DFT results

As$_{4}$CoNi$_{3}$Y$_{2}$ (P$\bar{4}$m2, no. 115) was studied in DFT (r2SCAN), where its ΔE$_{f}$ equals -0.81 eV atom⁻¹.

BrHPt (Ama2, no. 40) was studied in hybrid DFT (HSE06), where its computed minimum direct band gap equals 2.78 eV, its computed band gap with SOC equals 2.28 eV and its computed SOC-corrected minimum direct gap equals 2.46 eV.